With r²SCAN, we obtain for SbAsTe3 (P3m1) (temperature: 300, doping: 18) a conductivity mass with 10¹⁸ electrons per cm³ at 300 K of 0.13 mₑ, a complexity factor with 10¹⁸ electrons per cm³ at 300 K of 14.5, a peak power factor with electrons at 300 K for 10 fs along the best axis of 48.0 μW/(cm K²), a conductivity mass with 10¹⁸ holes per cm³ at 300 K of 0.25 mₑ, a complexity factor with 10¹⁸ holes per cm³ at 300 K of 7.9 and a peak power factor with holes at 300 K for 10 fs along the best axis of 16.7 μW/(cm K²).